First-principles data

crystal, symmetry, system, theory, remark, result, expt.
cubic tantalum monocarbide, -, -, PET-OMAD-S (machine-learned potential), -, incompressibility 307 GPa, "bulk modulus 283 GPa (rock salt, single crystal, from measured single-crystal elastic constants)"
Ti2CrWMn2, P4mm, 1 + 1 superlattice, PET-OMat-S (machine-learned potential), -, incompressibility 174 GPa, -
tetragonal Ca2Cu2BiSb, #115, superlattice period 2 + 2, r²SCAN-L, -, cell volume per atom 23.8 Å³ per atom, -
tetragonal TiCo3, #139, -, DFT-PBEsol, doubtful, net magnetic moment μ 0.14 μB/atom, -
tetragonal WFePt2, #123, -, mBEEF, -, density of states within about 0.4 eV of the Fermi energy 0.524 states/eV per atom; spin polarisation near the Fermi level -25.74 %; largest atomic spin magnetic moment 3.210 Bohr magnetons, -
tetragonal NiAuCuIn, #131, -, DFT-HSE06, -, density of states within about 0.4 eV of the Fermi energy 0.288 states/eV per atom, -
δ1-molybdenum mononitride, -, -, rMS-RPBEl, -, density of states within about 0.4 eV of the Fermi energy 0.551 states/eV per atom, -
tetragonal ordered Zr0.5Hf0.5O2, #88, -, DD-RSH-CAM, doubtful: a label or description may not fit the structure that was computed, absorption edge at α = 10 μm⁻¹ 7.133 eV; reflectance (589 nm) 12.05 %; refractive index at 589 nm 2.064; extinction coefficient k at 589 nm 0.000; refractive index at 193 nm 2.466; extinction coefficient k at 193 nm 0.000, -